cubic Li4Al3Ge3O12I (P-43n) | r2SCAN | max. EO coefficient r_ij 0.83 pm/V | maximum electro-optic figure of merit n³r 3.61 pm/V | max. EO figure of merit n³r/ε_r (ε_r parallel to the field) 0.67 pm/V | refractive index 1.632
monoclinic BaAg2GeSe2S2 (C2) | r2SCAN and r2SCAN+rVV10 | max. EO coefficient r_ij 4.53 pm/V | maximum electro-optic figure of merit n³r 75.4 pm/V | max. EO figure of merit n³r/ε_r (ε_r parallel to the field) 6.56 pm/V